Calculated properties

When ordered Ba$_{0.25}$Ca$_{0.75}$ (space group No. 225) is calculated with GGA-PBE, the bulk modulus B is 17 GPa.
When Cd$_3$Sc$_2$O$_6$ (space group No. 160) is calculated with SevenNet-0 (machine-learned potential), the bulk modulus B is 120 GPa.